Task: estimate the HSE result for CaO$_2$Sr (space group P4/mmm) (pressurized to 8 GPa).
Answer: calculated minimum direct band gap 4.882 eV

Q: What does vdW-DF give for NiRuV (space group P$\bar{6}$m2)?
A: The formation energy from the elements is -0.1 eV atom⁻¹.

Task: estimate the GGA-PBEsol result for Ge2SiN4 (space group Fd-3m) (+2% biaxial strain in the (111) plane).
Answer: lowest optical phonon frequency at Γ (imaginary shown as negative) 135.5 cm^-1, Tr(κ$_L$)/3 at room temperature 34.67 W/mK, lattice thermal conductivity perpendicular to the c axis at room temperature 33.62 W/mK, lattice contribution to the c-axis thermal conductivity at room temperature 36.77 W/mK and orientation-averaged phonon thermal conductivity at room temperature for isotopically pure material 36.38 W/mK

Task: estimate the r2SCANh result for In4Al2PSb5 (space group P3m1) (+1.5% biaxial strain in the (0001) plane).
Answer: calculated minimum direct band gap 0.182 eV

Task: estimate the vdW-DF-cx result for STe$_4$Zn$_5$ (space group I$\bar{4}$m2).
Answer: electron effective mass m* 0.10 m₀

Task: estimate the r²SCAN result for As$_2$GeMg (space group Pna2$_1$) (remark: doubtful).
Answer: total (electronic + ionic) dielectric constant 12

Q: What does r²SCAN give for TaGe2 (space group P6222)?
A: The lowest optical phonon frequency at Γ (imaginary shown as negative) is 73.07 cm^-1.

Task: estimate the GGA-PBEsol result for Pb$_4$S$_2$SeTe (space group P4mm).
Answer: cell volume per atom 29 Å3/atom

Q: What does PET-OMAD-S (machine-learned potential) give for LuSbTeY (space group C2/m) (remark: doubtful: the reference from which the result counts may be unsound)?
A: The formation energy referenced to the R$\bar{3}$m phases of Y$_2$SbTe and Lu$_2$SbTe is 16.01 meV atom⁻¹.

Task: estimate the GGA-PBEsol result for Li4OCl2 (space group I4/mmm).
Answer: electron effective mass m* 0.52 m₀

Q: What does PET-MAD-S 1.6 (machine-learned potential) give for LuScSe2 (space group R-3m)?
A: The lowest optical phonon frequency at Γ (imaginary shown as negative) is 94.17 cm^-1.

Task: estimate the HSE result for O$_4$Si$_3$ (space group Pbam) (remark: doubtful).
Answer: calculated bandgap energy 0.2 eV